r2SCAN gives an O atom (neighbours Zn at 1.90 Å (which has 3 O), Zn at 1.90 Å (3 O), Zn at 1.95 Å (4 O); 2.81 Å from the defect) at an O vacancy holding one H (charge +1; as H on metal; the missing O was bonded to 1 In and 2 Zn; nearest metals In at 1.9 Å, Zn at 2.2 Å, Zn at 2.3 Å, Zn at 3.3 Å and In at 4.1 Å) in amorphous InGaZnO4 of low density (5.24 g/cm³) (remark: such values missed their lab check; a learned potential made the glass; includes a lasting rearrangement of the glass) a ¹⁷O C_Q of 5.24 MHz and a η (EFG) of 0.51. LAK on r²SCAN geometries gives an O atom (bonded to 1 In and 2 Zn; 2.59 Å from the defect) at interstitial H (charge -1; as H on metal; nearest metals Zn at 1.7 Å, Zn at 1.8 Å, In at 2.1 Å, Zn at 3.1 Å and Zn at 3.7 Å) in amorphous oxide of In and Zn in the atomic ratio 1:2 (remark: such values missed their lab check; a learned potential made the glass; usually not the lowest form at this charge; the sign means little, as η is near 1) a ¹⁷O C_Q of -4.26 MHz. LAK on r²SCAN geometries gives an O atom (bonded to 3 Zn at 1.87 to 1.96 Å) in amorphous oxide with a metal composition of In:Ga:Zn = 1:1:4 (pristine structure from quench run 2) (remark: such values missed their lab check; a learned potential made the glass) a ¹⁷O C_Q of 3.10 MHz. LAK on r²SCAN geometries predicts that an O atom (bonded to 1 In, 2 Ga and 1 Zn at 1.88 to 2.28 Å) in amorphous In-Ga-Zn oxide (In:Ga:Zn = 2:2:1) (defect-free, quenched sample 3) (remark: such values missed their lab check; a learned potential made the glass) has a ¹⁷O C_Q of 2.90 MHz. r²SCAN with semicore states gives an O atom (bonded to 3 In and 1 Zn at 2.06 to 2.19 Å) in amorphous In-Ga-Zn oxide (In:Ga:Zn = 1:1:2) (defect-free, quenched sample 3) (remark: such values missed their lab check; a learned potential made the glass) a ¹⁷O C_Q of 1.32 MHz. r2SCAN predicts that an O atom (bonded to 2 In and 2 Zn; 3.56 Å from the defect) at an O vacancy holding two H (charge +2; as one H on metal and a hydroxyl; the missing O was bonded to 4 In; nearest metals In at 2.0 Å, In at 2.2 Å, In at 2.3 Å, In at 2.5 Å and Ga at 3.5 Å) in amorphous oxide with a metal composition of In:Ga:Zn = 3:1:2 (remark: such values missed their lab check; a learned potential made the glass; includes a lasting rearrangement of the glass) has a ¹⁷O C_Q of 2.05 MHz and a η (EFG) of 0.30. HSE06 on r²SCAN geometries gives an O atom (bonded to 4 In; 3.90 Å from the defect) at an O vacancy holding two H (charge +2; as one H on metal and a hydroxyl; the missing O was bonded to 4 In; nearest metals In at 2.0 Å, In at 2.3 Å, In at 2.4 Å, In at 3.0 Å and In at 3.7 Å) in In2O3 in the amorphous state (remark: such values missed their lab check; a learned potential made the glass) a ¹⁷O C_Q of 1.71 MHz. HSE06 on r²SCAN geometries gives an O atom (bonded to 2 Ga and 1 Zn; 3.35 Å from the defect) at interstitial H (charge -1; as H on metal; nearest metals Zn at 1.7 Å, Zn at 1.7 Å, Zn at 2.6 Å, Ga at 2.6 Å and Zn at 3.4 Å) in amorphous Ga-Zn oxide (Ga:Zn = 1:2) (remark: such values missed their lab check; a learned potential made the glass; usually not the lowest form at this charge) a ¹⁷O C_Q of 5.92 MHz. LAK on r²SCAN geometries predicts that an O atom (bonded to 2 In and 1 Zn; to 2 In and 2 Zn without the defect; 3.07 Å from the defect) at an O vacancy (charge 0; the missing O was bonded to 1 In and 3 Zn; nearest metals Zn at 1.4 Å, Zn at 1.8 Å, Zn at 1.9 Å, In at 2.3 Å and Zn at 3.0 Å) in amorphous oxide of In and Zn in the atomic ratio 1:1 (remark: such values missed their lab check; a learned potential made the glass) has a ¹⁷O C_Q of 2.99 MHz. LAK on r²SCAN geometries gives an O atom (bonded to 1 In, 1 Ga and 1 Zn; 2.28 Å from the defect) at interstitial H (charge -1; as a hydroxyl; nearest metals Ga at 2.5 Å, Ga at 2.6 Å, In at 2.8 Å, Ga at 3.1 Å and Ga at 3.1 Å) in amorphous oxide with a metal composition of In:Ga:Zn = 2:1:1 (remark: such values missed their lab check; a learned potential made the glass; it may ionize in a larger cell; metals trap two of the electrons, and in HSE06 such forms are almost never as stable as charge +1; includes a lasting rearrangement of the glass) a ¹⁷O C_Q of 4.83 MHz. HSE06 on r²SCAN geometries predicts that an O atom (bonded to 3 Ga and 1 Zn at 1.85 to 2.12 Å) in amorphous In-Ga-Zn oxide (In:Ga:Zn = 1:3:2) (defect-free, quenched sample 3) (remark: such values missed their lab check; a learned potential made the glass) has a ¹⁷O C_Q of 2.77 MHz. r2SCAN gives an O atom (bonded to 1 In and 2 Ga; 3.19 Å from the defect) at interstitial H (charge +1; as a hydroxyl; nearest metals In at 2.3 Å, In at 2.5 Å, In at 2.6 Å, Ga at 2.6 Å and In at 3.2 Å) in amorphous oxide with a metal composition of In:Ga:Zn = 5:1:3 (remark: such values missed their lab check; a learned potential made the glass) a ¹⁷O C_Q of 4.71 MHz and a η (EFG) of 0.14.